DFT results

compound; space group; functional; result
Co5O8; F-43m; DFT-PBEsol; average volume per atom 9.6 Å³/atom
CaVSe3; Pnma; HSEsol; magnetic moment 0.20 μ_B/atom